Task: estimate the HSE result for the Li$_\text{i}$ defect in Al$_2$SbAs [P$\bar{4}$m2] (chemically ordered alloy).
Answer: minimum Li–Al interatomic distance in charge state +1 2.74 Å